Task: estimate the r2SCAN result for one extra Be atom in 7% F fluorosilicate glass (SiOF) (in the +2 charge state, mean over the most stable site of each cell) (remark: this method missed its lab check; the glass is a bond-switching model).
Answer: distance from Be to its nearest atom 1.63 Å